Relaxed structures from a DFT study of CH3CH(CH3)OH adsorbed on Ru(0001) precovered with 3.1 Me-amd per nm²

They can include metastable forms and reference structures, such as a clean host or a free molecule. Learned potentials proposed many of the starting structures, and made any amorphous part.

A slab (C23H53N10ORu100), relaxed in rev-vdW-DF2 with the first 50 atoms held:
187
Lattice="13.5531 0 0 -6.7765 11.7373 0 0 0 27.5" pbc="T T F"
Ru 0 1.565 6
Ru 2.711 1.565 6
Ru 5.421 1.565 6
Ru 8.132 1.565 6
Ru 10.842 1.565 6
Ru -1.355 3.912 6
Ru 1.355 3.912 6
Ru 4.066 3.912 6
Ru 6.777 3.912 6
Ru 9.487 3.912 6
Ru -2.711 6.26 6
Ru 0 6.26 6
Ru 2.711 6.26 6
Ru 5.421 6.26 6
Ru 8.132 6.26 6
Ru -4.066 8.607 6
Ru -1.355 8.607 6
Ru 1.355 8.607 6
Ru 4.066 8.607 6
Ru 6.776 8.607 6
Ru -5.421 10.955 6
Ru -2.711 10.955 6
Ru 0 10.955 6
Ru 2.711 10.955 6
Ru 5.421 10.955 6
Ru 1.355 0.782 8.138
Ru 4.066 0.782 8.138
Ru 6.777 0.782 8.138
Ru 9.487 0.782 8.138
Ru 12.198 0.782 8.138
Ru 0 3.13 8.138
Ru 2.711 3.13 8.138
Ru 5.421 3.13 8.138
Ru 8.132 3.13 8.138
Ru 10.843 3.13 8.138
Ru -1.355 5.477 8.138
Ru 1.355 5.477 8.138
Ru 4.066 5.477 8.138
Ru 6.777 5.477 8.138
Ru 9.487 5.477 8.138
Ru -2.711 7.825 8.138
Ru 0 7.825 8.138
Ru 2.711 7.825 8.138
Ru 5.421 7.825 8.138
Ru 8.132 7.825 8.138
Ru -4.066 10.172 8.138
Ru -1.355 10.172 8.138
Ru 1.355 10.172 8.138
Ru 4.066 10.172 8.138
Ru 6.777 10.172 8.138
Ru 0 1.556 10.262
Ru 2.714 1.574 10.291
Ru 5.419 1.567 10.282
Ru 8.131 1.564 10.264
Ru 10.84 1.56 10.267
Ru -1.361 3.903 10.264
Ru 1.351 3.912 10.274
Ru 4.068 3.896 10.275
Ru 6.771 3.917 10.277
Ru 9.488 3.912 10.267
Ru -2.728 6.273 10.267
Ru 0.012 6.26 10.27
Ru 2.698 6.262 10.269
Ru 5.428 6.264 10.269
Ru 8.133 6.266 10.275
Ru -4.068 8.604 10.3
Ru -1.363 8.605 10.276
Ru 1.349 8.6 10.264
Ru 4.068 8.608 10.274
Ru 6.777 8.606 10.28
Ru 5.414 10.949 10.279
Ru -5.422 10.954 10.275
Ru -2.713 10.964 10.286
Ru 0 10.955 10.267
Ru 2.716 10.953 10.282
Ru 1.349 0.783 12.307
Ru 6.804 0.775 12.302
Ru 12.21 0.795 12.301
Ru 10.813 3.14 12.305
Ru 8.156 3.151 12.306
Ru -1.384 5.439 12.286
Ru 9.476 5.448 12.319
Ru 4.104 5.51 12.298
Ru 6.786 5.48 12.319
Ru 2.691 7.8 12.309
Ru 5.396 7.794 12.318
Ru 1.349 10.143 12.299
Ru -4.058 10.197 12.317
Ru 4.064 0.817 12.413
Ru 9.488 0.774 12.41
Ru -0.027 3.108 12.389
Ru 5.441 3.12 12.4
Ru 2.643 3.169 12.367
Ru 1.384 5.452 12.375
Ru -2.657 7.832 12.388
Ru -0.016 7.807 12.364
Ru 8.118 7.831 12.419
Ru -1.328 10.17 12.387
Ru 4.025 10.164 12.393
Ru 6.794 10.168 12.391
N 2.029 4.402 14.242
N -1.37 7.701 14.228
H 3.987 5.271 14.344
H -1.778 5.604 14.292
N 9.585 0.598 14.51
N 4.008 1.11 14.501
N 5.484 2.908 14.488
N 0.023 3.263 14.477
N 8.029 8.039 14.518
N -1.02 9.985 14.463
N 6.968 10.107 14.474
N 3.679 10.179 14.468
H 6.335 0.255 14.599
H 7.089 4.243 14.614
H 4.674 8.338 14.611
H -4.025 11.183 14.629
H 5.67 11.729 14.609
H 11.788 2.208 14.663
H 9.09 2.62 14.687
H 8.819 6.112 14.721
C -1.347 6.416 14.932
C 1.021 3.911 15.039
C 3.089 5.09 14.982
C -0.992 8.778 14.992
C 7.628 9.157 15.142
C 3.161 11.212 15.146
C 4.69 2.061 15.154
H -0.331 6.123 15.236
C 4.046 8.996 15.235
C -0.373 11.068 15.194
C 6.476 11.267 15.201
C 3.197 0.202 15.297
H 0.479 0.299 15.341
C 9.108 1.716 15.317
C -1.09 2.8 15.299
C 6.313 3.821 15.275
C 8.687 7.022 15.329
H 2.771 6.078 15.352
H 0.695 10.852 15.354
H 3.163 8.397 15.531
H 8.079 1.549 15.687
H -1.678 3.644 15.706
H 5.734 4.662 15.693
H -3.864 7.346 15.664
H 2.366 0.726 15.805
H 3.472 4.492 15.822
H -2.014 6.411 15.816
H -0.76 2.162 16.138
H 6.83 3.31 16.108
H 4.622 9.242 16.144
H -2.992 11.4 16.064
H 9.763 1.928 16.183
H 8.101 6.742 16.227
H 6.051 11.005 16.188
H -0.851 11.263 16.172
H 5.896 6.944 16.347
H 0.525 8.002 16.293
C -0.444 8.529 16.377
C 1.076 4.137 16.532
C 7.976 9.352 16.607
C 2.977 11.092 16.647
C 4.597 2.154 16.665
H 1.384 5.165 16.768
O 5.113 6.61 16.823
H -4.566 8.976 16.813
H -0.278 9.456 16.93
H 2.653 10.079 16.92
H -5.603 10.41 16.889
H 9.009 0.061 17.026
H 3.614 1.831 17.027
H 4.774 3.177 17.017
H 1.817 3.468 17.002
H 0.107 3.952 17.005
H -1.111 7.888 16.971
H 5.35 1.507 17.149
H 3.924 11.286 17.182
H 7.286 8.815 17.28
C 5.181 6.985 18.205
H 3.027 7.195 18.258
H 5.343 8.08 18.282
H 7.289 6.495 18.462
H 3.623 5.573 18.702
C 3.819 6.653 18.795
H 6.165 5.169 18.854
C 6.317 6.258 18.92
H 3.775 6.926 19.858
H 6.362 6.545 19.982

A slab (C23H53N10ORu100), relaxed in rev-vdW-DF2 with the first 50 atoms held:
187
Lattice="13.5531 0 0 -6.7765 11.7373 0 0 0 27.5" pbc="T T F"
Ru 0 1.565 6
Ru 2.711 1.565 6
Ru 5.421 1.565 6
Ru 8.132 1.565 6
Ru 10.842 1.565 6
Ru -1.355 3.912 6
Ru 1.355 3.912 6
Ru 4.066 3.912 6
Ru 6.777 3.912 6
Ru 9.487 3.912 6
Ru -2.711 6.26 6
Ru 0 6.26 6
Ru 2.711 6.26 6
Ru 5.421 6.26 6
Ru 8.132 6.26 6
Ru -4.066 8.607 6
Ru -1.355 8.607 6
Ru 1.355 8.607 6
Ru 4.066 8.607 6
Ru 6.776 8.607 6
Ru -5.421 10.955 6
Ru -2.711 10.955 6
Ru 0 10.955 6
Ru 2.711 10.955 6
Ru 5.421 10.955 6
Ru 1.355 0.782 8.138
Ru 4.066 0.782 8.138
Ru 6.777 0.782 8.138
Ru 9.487 0.782 8.138
Ru 12.198 0.782 8.138
Ru 0 3.13 8.138
Ru 2.711 3.13 8.138
Ru 5.421 3.13 8.138
Ru 8.132 3.13 8.138
Ru 10.843 3.13 8.138
Ru -1.355 5.477 8.138
Ru 1.355 5.477 8.138
Ru 4.066 5.477 8.138
Ru 6.777 5.477 8.138
Ru 9.487 5.477 8.138
Ru -2.711 7.825 8.138
Ru 0 7.825 8.138
Ru 2.711 7.825 8.138
Ru 5.421 7.825 8.138
Ru 8.132 7.825 8.138
Ru -4.066 10.172 8.138
Ru -1.355 10.172 8.138
Ru 1.355 10.172 8.138
Ru 4.066 10.172 8.138
Ru 6.777 10.172 8.138
Ru 0 1.556 10.262
Ru 2.714 1.574 10.293
Ru 5.419 1.566 10.283
Ru 8.131 1.564 10.264
Ru 10.841 1.56 10.267
Ru -1.362 3.903 10.264
Ru 1.35 3.912 10.274
Ru 4.067 3.896 10.274
Ru 6.771 3.916 10.276
Ru 9.488 3.912 10.267
Ru -2.728 6.273 10.267
Ru 0.012 6.26 10.271
Ru 2.697 6.261 10.269
Ru 5.427 6.263 10.267
Ru 8.133 6.266 10.274
Ru -4.069 8.604 10.298
Ru -1.363 8.605 10.276
Ru 1.348 8.6 10.265
Ru 4.068 8.608 10.274
Ru 6.778 8.607 10.279
Ru 5.414 10.949 10.28
Ru -5.422 10.954 10.276
Ru -2.713 10.964 10.287
Ru 0 10.955 10.267
Ru 2.716 10.953 10.281
Ru 1.349 0.782 12.308
Ru 6.804 0.775 12.302
Ru 12.21 0.794 12.301
Ru 8.155 3.15 12.306
Ru 10.812 3.139 12.305
Ru -1.385 5.439 12.287
Ru 9.476 5.448 12.318
Ru 4.104 5.511 12.297
Ru 6.783 5.479 12.317
Ru 2.691 7.799 12.309
Ru 5.396 7.792 12.315
Ru 1.349 10.143 12.299
Ru -4.059 10.197 12.318
Ru 4.065 0.817 12.415
Ru 9.488 0.773 12.409
Ru -0.027 3.108 12.388
Ru 5.44 3.122 12.4
Ru 2.642 3.168 12.368
Ru 1.384 5.452 12.378
Ru -2.659 7.833 12.387
Ru -0.017 7.807 12.367
Ru 8.118 7.83 12.417
Ru -1.329 10.17 12.386
Ru 4.025 10.163 12.392
Ru 6.794 10.166 12.394
N -1.391 7.704 14.228
N 2.023 4.403 14.25
H -1.801 5.607 14.29
H 3.982 5.256 14.355
N 9.582 0.597 14.511
N 4.012 1.115 14.502
N 5.477 2.924 14.49
N 0.015 3.264 14.476
N 8.008 8.014 14.511
N -1.03 9.986 14.461
N 6.961 10.091 14.48
N 3.68 10.181 14.469
H 12.479 0.008 14.588
H 6.338 0.253 14.597
H 7.082 4.26 14.605
H 4.657 8.335 14.603
H -4.016 11.183 14.641
H 11.785 2.2 14.658
H 9.09 2.621 14.685
H 8.838 6.101 14.688
C -1.387 6.422 14.938
C 1.008 3.916 15.041
C 3.086 5.08 14.995
C -1.016 8.78 14.994
C 7.595 9.12 15.148
C 3.159 11.214 15.148
C 4.689 2.071 15.155
C 4.036 8.996 15.234
C -0.376 11.066 15.193
C 6.476 11.256 15.202
C 3.199 0.211 15.302
C 9.103 1.717 15.316
C -1.098 2.797 15.294
C 6.305 3.845 15.269
H -0.38 6.128 15.268
C 8.605 6.965 15.33
H 0.492 0.267 15.378
H 2.767 6.071 15.365
H 0.69 10.842 15.353
H 3.142 8.409 15.529
H 8.072 1.553 15.679
H -1.693 3.639 15.697
H 5.733 4.694 15.682
H 2.362 0.738 15.8
H 3.462 4.476 15.835
H -2.078 6.423 15.802
H -4.001 7.296 15.798
H -0.767 2.163 16.137
H 6.824 3.343 16.106
H 7.923 6.618 16.129
H 4.614 9.247 16.143
H -2.994 11.423 16.082
H 9.754 1.927 16.185
H 6.008 11.001 16.17
H -0.854 11.265 16.17
H 0.482 8.004 16.317
C -0.488 8.533 16.386
C 1.048 4.148 16.534
H 5.315 7.221 16.521
C 7.911 9.261 16.623
C 2.972 11.094 16.649
C 4.587 2.159 16.665
H 1.372 5.171 16.771
H -4.564 9.098 16.783
H -0.327 9.461 16.941
H 2.642 10.083 16.923
H 9.003 0.065 17.026
H 3.57 1.924 17.007
H 4.854 3.155 17.034
H 1.767 3.465 17.019
H 0.069 3.985 16.995
H -1.164 7.894 16.971
H -5.889 10.252 17.013
H 5.262 1.434 17.153
O 5.267 6.544 17.221
H 7.386 8.505 17.23
H 3.917 11.288 17.187
H 3.324 7.184 17.617
C 4.251 6.92 18.167
H 3.644 4.853 18.398
H 4.91 8.988 18.369
C 3.987 5.691 19.02
C 4.692 8.117 19.004
H 4.911 5.386 19.534
H 5.603 7.866 19.569
H 3.905 8.407 19.718
H 3.218 5.901 19.778

A slab (C23H53N10ORu100), relaxed in rev-vdW-DF2 with the first 50 atoms held:
187
Lattice="13.5531 0 0 -6.7765 11.7373 0 0 0 27.5" pbc="T T F"
Ru 0 1.565 6
Ru 2.711 1.565 6
Ru 5.421 1.565 6
Ru 8.132 1.565 6
Ru 10.842 1.565 6
Ru -1.355 3.912 6
Ru 1.355 3.912 6
Ru 4.066 3.912 6
Ru 6.777 3.912 6
Ru 9.487 3.912 6
Ru -2.711 6.26 6
Ru 0 6.26 6
Ru 2.711 6.26 6
Ru 5.421 6.26 6
Ru 8.132 6.26 6
Ru -4.066 8.607 6
Ru -1.355 8.607 6
Ru 1.355 8.607 6
Ru 4.066 8.607 6
Ru 6.776 8.607 6
Ru -5.421 10.955 6
Ru -2.711 10.955 6
Ru 0 10.955 6
Ru 2.711 10.955 6
Ru 5.421 10.955 6
Ru 1.355 0.782 8.138
Ru 4.066 0.782 8.138
Ru 6.777 0.782 8.138
Ru 9.487 0.782 8.138
Ru 12.198 0.782 8.138
Ru 0 3.13 8.138
Ru 2.711 3.13 8.138
Ru 5.421 3.13 8.138
Ru 8.132 3.13 8.138
Ru 10.843 3.13 8.138
Ru -1.355 5.477 8.138
Ru 1.355 5.477 8.138
Ru 4.066 5.477 8.138
Ru 6.777 5.477 8.138
Ru 9.487 5.477 8.138
Ru -2.711 7.825 8.138
Ru 0 7.825 8.138
Ru 2.711 7.825 8.138
Ru 5.421 7.825 8.138
Ru 8.132 7.825 8.138
Ru -4.066 10.172 8.138
Ru -1.355 10.172 8.138
Ru 1.355 10.172 8.138
Ru 4.066 10.172 8.138
Ru 6.777 10.172 8.138
Ru 0 1.556 10.262
Ru 2.715 1.575 10.292
Ru 5.42 1.567 10.284
Ru 8.132 1.563 10.265
Ru 10.84 1.56 10.269
Ru -1.362 3.902 10.265
Ru 1.351 3.912 10.275
Ru 4.068 3.896 10.275
Ru 6.771 3.916 10.277
Ru 9.488 3.912 10.268
Ru -2.728 6.272 10.267
Ru 0.012 6.259 10.272
Ru 2.697 6.261 10.269
Ru 5.428 6.263 10.267
Ru 8.133 6.266 10.274
Ru -4.069 8.605 10.296
Ru -1.363 8.605 10.276
Ru 1.347 8.599 10.265
Ru 4.067 8.607 10.273
Ru 6.777 8.607 10.278
Ru 5.412 10.949 10.278
Ru -5.421 10.955 10.273
Ru -2.712 10.965 10.287
Ru 0 10.956 10.266
Ru 2.716 10.951 10.282
Ru 1.351 0.783 12.306
Ru 6.804 0.775 12.303
Ru 12.209 0.795 12.301
Ru 8.156 3.149 12.308
Ru 10.809 3.138 12.31
Ru -1.386 5.439 12.289
Ru 9.474 5.447 12.321
Ru 4.105 5.511 12.294
Ru 6.785 5.479 12.317
Ru 2.689 7.8 12.309
Ru 5.397 7.792 12.314
Ru 1.347 10.141 12.299
Ru -4.058 10.197 12.316
Ru 4.066 0.819 12.415
Ru 9.489 0.764 12.411
Ru -0.026 3.107 12.389
Ru 5.442 3.124 12.406
Ru 2.644 3.17 12.368
Ru 1.385 5.453 12.378
Ru -2.662 7.831 12.384
Ru -0.019 7.807 12.368
Ru 8.116 7.838 12.414
Ru -1.328 10.169 12.386
Ru 4.027 10.154 12.394
Ru 6.794 10.174 12.384
N 2.029 4.407 14.249
N -1.402 7.697 14.222
H 3.983 5.269 14.35
H -1.797 5.591 14.274
N 9.566 0.542 14.512
N 4.008 1.115 14.507
N 5.47 2.926 14.503
N 0.026 3.261 14.476
N 8.002 8.052 14.498
N -1.047 9.979 14.462
N 3.713 10.145 14.475
N 6.957 10.127 14.461
H 12.461 0.034 14.574
H 6.344 0.237 14.601
H 7.098 4.231 14.632
H 4.757 8.328 14.622
H -4.025 11.185 14.63
H 11.77 2.24 14.664
H 9.036 2.548 14.688
H 8.756 6.109 14.686
C -1.408 6.413 14.931
C 1.017 3.917 15.042
C 3.09 5.09 14.993
C -1.053 8.774 14.997
C 7.579 9.151 15.134
C 3.164 11.162 15.15
C 4.682 2.067 15.164
C 4.092 8.959 15.236
C -0.396 11.052 15.203
C 6.467 11.288 15.183
C 3.191 0.206 15.298
C 9.064 1.644 15.32
C -1.081 2.798 15.304
C 6.301 3.838 15.285
H -0.406 6.128 15.284
C 8.551 6.984 15.323
H 0.479 0.304 15.352
H 2.768 6.079 15.363
H 0.663 10.813 15.387
H 3.211 8.339 15.494
H 8.034 1.469 15.684
H 5.739 4.713 15.666
H 2.354 0.732 15.796
H -1.628 3.644 15.757
H 3.467 4.483 15.832
H -2.123 6.399 15.774
H -4.049 7.268 15.804
H -0.747 2.127 16.117
H 6.787 3.34 16.144
H 7.849 6.663 16.115
H -3.007 11.408 16.074
H 9.712 1.847 16.193
H 9.813 4.087 16.168
H 4.636 9.204 16.167
H 6.007 11.03 16.155
H -0.89 11.263 16.169
H 0.406 8.03 16.383
C -0.58 8.53 16.409
C 1.057 4.145 16.535
C 7.825 9.282 16.623
C 2.967 11.034 16.649
C 4.583 2.148 16.675
H 1.379 5.168 16.773
O 9.844 4.701 16.925
H -4.738 8.883 16.885
H 2.645 10.017 16.913
H 3.588 1.85 17.026
H 4.785 3.16 17.044
H 1.777 3.462 17.018
H 0.078 3.982 16.997
H -1.264 7.867 16.956
H -0.472 9.459 16.976
H -5.769 10.324 16.954
H 2.214 11.732 17.028
H 5.311 1.472 17.158
H 7.083 8.709 17.206
H 3.908 11.227 17.195
H 8.553 3.354 17.851
H 10.887 2.43 18.01
C 9.399 4.021 18.11
H 8.076 5.663 18.605
C 10.527 3.191 18.719
H -2.18 3.845 18.979
C 8.902 5.099 19.061
H 9.719 5.803 19.285
H 10.189 2.675 19.631
H 8.553 4.659 20.006

A slab (C23H53N10ORu100), relaxed in rev-vdW-DF2 with the first 50 atoms held:
187
Lattice="13.5531 0 0 -6.7765 11.7373 0 0 0 27.5" pbc="T T F"
Ru 0 1.565 6
Ru 2.711 1.565 6
Ru 5.421 1.565 6
Ru 8.132 1.565 6
Ru 10.842 1.565 6
Ru -1.355 3.912 6
Ru 1.355 3.912 6
Ru 4.066 3.912 6
Ru 6.777 3.912 6
Ru 9.487 3.912 6
Ru -2.711 6.26 6
Ru 0 6.26 6
Ru 2.711 6.26 6
Ru 5.421 6.26 6
Ru 8.132 6.26 6
Ru -4.066 8.607 6
Ru -1.355 8.607 6
Ru 1.355 8.607 6
Ru 4.066 8.607 6
Ru 6.776 8.607 6
Ru -5.421 10.955 6
Ru -2.711 10.955 6
Ru 0 10.955 6
Ru 2.711 10.955 6
Ru 5.421 10.955 6
Ru 1.355 0.782 8.138
Ru 4.066 0.782 8.138
Ru 6.777 0.782 8.138
Ru 9.487 0.782 8.138
Ru 12.198 0.782 8.138
Ru 0 3.13 8.138
Ru 2.711 3.13 8.138
Ru 5.421 3.13 8.138
Ru 8.132 3.13 8.138
Ru 10.843 3.13 8.138
Ru -1.355 5.477 8.138
Ru 1.355 5.477 8.138
Ru 4.066 5.477 8.138
Ru 6.777 5.477 8.138
Ru 9.487 5.477 8.138
Ru -2.711 7.825 8.138
Ru 0 7.825 8.138
Ru 2.711 7.825 8.138
Ru 5.421 7.825 8.138
Ru 8.132 7.825 8.138
Ru -4.066 10.172 8.138
Ru -1.355 10.172 8.138
Ru 1.355 10.172 8.138
Ru 4.066 10.172 8.138
Ru 6.777 10.172 8.138
Ru 0 1.556 10.262
Ru 2.714 1.575 10.292
Ru 5.42 1.567 10.283
Ru 8.132 1.563 10.265
Ru 10.839 1.56 10.269
Ru -1.362 3.902 10.265
Ru 1.35 3.912 10.275
Ru 4.068 3.896 10.275
Ru 6.771 3.916 10.277
Ru 9.488 3.912 10.268
Ru -2.729 6.272 10.267
Ru 0.011 6.259 10.272
Ru 2.696 6.261 10.269
Ru 5.428 6.262 10.267
Ru 8.133 6.266 10.274
Ru -4.069 8.605 10.295
Ru -1.364 8.604 10.276
Ru 1.347 8.599 10.265
Ru 4.067 8.607 10.273
Ru 6.777 8.607 10.278
Ru 5.412 10.949 10.278
Ru -5.421 10.955 10.273
Ru -2.712 10.965 10.287
Ru 0 10.955 10.266
Ru 2.716 10.951 10.282
Ru 1.351 0.783 12.306
Ru 6.804 0.775 12.303
Ru 12.208 0.795 12.301
Ru 8.156 3.149 12.309
Ru 10.808 3.138 12.31
Ru -1.386 5.439 12.289
Ru 9.473 5.447 12.321
Ru 4.104 5.511 12.295
Ru 6.784 5.479 12.317
Ru 2.689 7.799 12.309
Ru 5.396 7.792 12.314
Ru 1.346 10.14 12.299
Ru -4.058 10.197 12.316
Ru 4.065 0.818 12.415
Ru 9.489 0.763 12.411
Ru -0.027 3.107 12.389
Ru 5.441 3.123 12.405
Ru 2.643 3.17 12.368
Ru 1.384 5.452 12.378
Ru -2.662 7.831 12.384
Ru -0.02 7.807 12.368
Ru 8.115 7.838 12.414
Ru -1.328 10.169 12.386
Ru 4.027 10.153 12.393
Ru 6.793 10.174 12.383
N -1.407 7.697 14.223
N 2.027 4.407 14.25
H -1.802 5.592 14.275
H 3.982 5.266 14.351
N 9.567 0.538 14.512
N 4.007 1.113 14.506
N 5.467 2.925 14.502
N 0.022 3.263 14.477
N 7.998 8.055 14.498
N -1.048 9.979 14.462
N 3.714 10.141 14.474
N 6.954 10.13 14.46
H 12.46 0.038 14.571
H 6.345 0.236 14.601
H 7.096 4.229 14.632
H 4.76 8.326 14.62
H -4.024 11.18 14.629
H 11.765 2.245 14.665
H 9.038 2.544 14.69
H 8.748 6.11 14.686
C -1.416 6.414 14.933
C 1.014 3.918 15.043
C 3.089 5.088 14.994
C -1.057 8.774 14.998
C 7.574 9.154 15.133
C 3.164 11.158 15.149
C 4.68 2.065 15.163
C 4.094 8.955 15.234
C -0.396 11.052 15.203
C 6.464 11.291 15.182
C 3.19 0.203 15.297
C 9.068 1.64 15.322
C -1.086 2.802 15.305
C 6.298 3.837 15.284
H -0.415 6.129 15.29
C 8.541 6.984 15.323
H 0.476 0.307 15.352
H 2.767 6.077 15.364
H 0.663 10.811 15.387
H 3.212 8.333 15.49
H 8.038 1.465 15.689
H 5.736 4.712 15.665
H 2.352 0.728 15.794
H -1.632 3.65 15.756
H 3.465 4.481 15.832
H -2.133 6.401 15.773
H -4.062 7.265 15.811
H -0.754 2.131 16.119
H 6.783 3.338 16.143
H 7.833 6.662 16.109
H -3.008 11.406 16.074
H 9.719 1.842 16.192
H 9.802 4.087 16.159
H 4.636 9.2 16.166
H 6.003 11.034 16.152
H -0.89 11.263 16.169
H 0.399 8.031 16.388
C -0.587 8.531 16.411
C 1.053 4.148 16.536
C 7.818 9.283 16.623
C 2.966 11.028 16.648
C 4.579 2.147 16.674
H 1.376 5.171 16.773
O 9.804 4.697 16.92
H -4.745 8.885 16.886
H 2.646 10.011 16.911
H 3.582 1.854 17.023
H 4.787 3.156 17.044
H 1.772 3.465 17.019
H 0.074 3.987 16.997
H -1.273 7.869 16.957
H -0.48 9.46 16.977
H -5.777 10.325 16.955
H 2.21 11.724 17.026
H 5.301 1.465 17.158
H 7.076 8.708 17.204
H 3.905 11.224 17.196
H 8.52 3.308 17.792
H 10.874 2.469 18.058
C 9.328 4.006 18.087
H 7.921 5.595 18.514
C 10.456 3.218 18.748
H 11.266 3.902 19.043
C 8.748 5.067 19.009
H 9.524 5.805 19.265
H 10.097 2.692 19.646
H 8.375 4.617 19.94
